At the GGA-PBEsol level, Hf2 Sn1 [#194] shows a B0 of 123 GPa.
At the BEEF-vdW level, Al1 Cu2 Ir3 [#99] shows a ΔEf of -0.2 eV per atom.
According to optB88-vdW, C4H4I2ZnN2 [Imma] (at 3 GPa) has a hole effective mass (harmonic mean over directions) of 0.519 m_e.
At the GGA-PBEsol level, N4 Ru1 Ti2 Zr1 [#187] (lattice fixed to that of Ti2MoRuN4) shows a DOS near EF (about ±0.2 eV) of 0.546 states/eV per atom.
At the rVV10 level, HfMo2Se2Te4 [P3m1] shows a cell volume per atom of 27 Å3/atom.
According to WC, Ni6 Pd2 Pt1 [#12] has a calculated Eg of 0.0 eV.
According to LAK, C2H6O2S [#63] has a CBM effective mass of 0.60 m_e.
According to HSE, Cl6 Mn1 Ti1 [#148] has a ΔEf of -1.6 eV per atom.
At the SevenNet-0 (machine-learned potential) level, Fe2PdCo6 [C2/m] shows a cell volume per atom of 12 Å3/atom.
According to HSE, Ir5Al6 [Immm] has a calculated Eg of 0.0 eV.
According to WC, CrMo3C2N2 [P3m1] (remark: doubtful: it includes the strain energy of another functional's geometry) has a ΔEf of -0.4 eV per atom.
At the SOGGA11 level, Ni2 Ru6 Sc3 Y1 [#160] shows a cell volume per atom of 16 Å3/atom.
At the r²SCAN level, As1 B4 Ga8 P1 Sb10 [#8] shows a crystallographic density Dx of 5.572 g/cc, an average nearest-neighbor distance of 2.418 Å, a unit-cell parameter a of 40.78 Å, a b-axis length of 4.061 Å, a c of 7.030 Å and a ∠(a, c) of the conventional cell of 99.90 deg.
At the HSE level, 87R-SiC [R3m] (+1.5% uniaxial strain along [1-100]) shows a calculated minimum direct band gap of 4.048 eV, a strain energy per atom of 3.535 meV per atom and a tension-positive uniaxial stress of 7.316 GPa. In the lab, unstrained SiC (cubic, F-43m) shows a smallest direct gap of 6.0 eV (300 K).
At the CHGNet 0.3.0 (machine-learned potential) level, BaHf4O9 [Pmmn] (remark: without LO-TO splitting) shows a maximum zone-center phonon frequency (no LO-TO splitting) of 833 cm-1.
At the TM level, Sn2 Te1 [#194] (remark: doubtful: it relaxed to a cell whose proportions differ from the given one's by over 8%) shows a DOS near EF (about ±0.2 eV) of 0.527 states/eV per atom.